Computed values

Formula & Symmetry & Case & Functional & Result \\
\hline
cubic Fe-Mn compound Fe₅Mn₃ & Im3̄m, no. 229 & - & GGA-PBE & V/N 11 Å^3/atom \\
SiC & P3m1 & +1.2% biaxial strain in the (10-10) plane & GFN1-xTB (tight binding) & E(ε) − E(0) 4.528 meV per atom; average in-plane stress (tensile positive) 5.270 GPa \\